DFT results

## magnesium monoxide, N atom occupying an O lattice site adjacent to a N atom occupying an O lattice site (N_O–N_O), charge -1, spin 1/2, about D2h symmetry, nucleus: Mg with 2 N at 2.09 to 2.10 Å and 4 O at 2.11 to 2.16 Å, 2.09 Å from the atom with the most spin, mean of 2 alike
DD-PBE0 on HSE06 geometries results
remark: the isotropic part lacks core polarization
isotropic ²⁵Mg hyperfine coupling a: 12.0 MHz
axial ²⁵Mg hyperfine coupling b (A∥ = a + 2b): -0.86 MHz

## sapphire (aluminum(III) oxide), Ga atom occupying an Al lattice site adjacent to a Mg atom occupying an Al lattice site (Ga_Al–Mg_Al), charge 0, spin 1/2, about C1 symmetry, nucleus: Mg with 6 O at 1.94 to 2.07 Å, part of the defect, 2.02 Å from the atom with the most spin
DD-PBE0 on HSE06 geometries results
remark: the isotropic part lacks core polarization
isotropic ²⁵Mg hyperfine coupling a: 2.00 MHz
axial ²⁵Mg hyperfine coupling b (A∥ = a + 2b): -0.36 MHz